DFT (r2SCAN) run on 3C-SiC (F-43m) with Pb on 1.56% of the Si sites (7.6×10²⁰ cm⁻³), periodic array of neutral dopants, at the undoped r2SCAN lattice, site symmetry -43m (remark: not checked against measurements) finished: average Pb nearest-neighbor distance = 2.144 Å, off-site displacement of the lead atom = 0.00 Å, mean radius R_1 of the replaced atom's first coordination shell in the dopant-free host = 1.887 Å